First-principles data

When a Si dangling bond (backed by three O) with added Cl near the interface of SiO2 on Si0.75Ge0.25(001) strained to Si (a-SiO2 side of interface 2, d = 3.6 Å) is calculated with r2SCAN meta-GGA (remark: one site in one model; the site was built around H, so may be tight; a lower structure may be missing; not checked against measurements), the energy released on binding a free Cl atom, with the defect in charge state 0 both before and after is 5.01 eV, the binding energy (BE) relative to gas-phase atomic Cl (EF − E_VBM = 0 in Si0.75Ge0.25, positive means bound) is 5.01 eV, the BE w.r.t. free Cl atom (positive = bound, midgap EF in Si0.75Ge0.25) is 5.01 eV and the binding energy with respect to free atomic chlorine for a Fermi level at the Si0.75Ge0.25 conduction-band edge (positive means favourable) is 5.01 eV. When the nitrogen vacancy with an added chlorine atom near the interface of SiO2 deposited on the polar faces of GaN (depth 1.3 Å in the GaN, Ga-polar (0001) face against SiO2, interface 1) is calculated with r2SCAN meta-GGA (remark: one site in one model; the defect moves or rebonds away from this site; includes a wider rearrangement of the stack; its rebonding leaves an atom further out short of a bond; not checked against measurements), the energy released on binding a free Cl atom, with the defect in charge state +2 both before and after is 2.68 eV. When the Cl-decorated V_O near the interface between amorphous HfO2 and monolayer WSe2 (a-HfO2 side of interface 1, d = 2.0 Å) is calculated with HSE06+D3(BJ) (remark: one site in one model; not checked against measurements), the energy released on binding a free Cl atom, with the defect in charge state +1 both before and after is 5.80 eV.